Calculated properties

Task: estimate the HSE06 on r2SCAN geometries result for an H atom (neighbours Zn at 1.59 Å (which has 4 O), In at 2.15 Å (4 O); nearest O at 2.61 and 2.62 Å) at interstitial H (charge -1; as H on metal; nearest metals Zn at 1.6 Å, In at 2.1 Å, Zn at 2.8 Å, In at 3.0 Å and Ga at 3.3 Å) in InGaZnO4 (amorphous) (remark: such values missed their lab check, which had only other elements; a learned potential made the glass; usually not the lowest form at this charge).
Answer: quadrupole coupling C_Q of ²H 0.067 MHz and field-gradient asymmetry η 0.18